{"formula": "orthorhombic MoP", "sg": "No. 63", "xc": "HSE06", "lowest optical phonon frequency at Γ (imaginary shown as negative) [cm⁻¹]": -32.65}
{"formula": "trigonal Ga2AlPAs2", "sg": "No. 156", "xc": "v2-sregTM", "electron effective mass m* [m0]": 0.36}